C2H8N10 (P21/c)
functional: r2SCAN+rVV10
CBM effective mass: 4.80 mₑ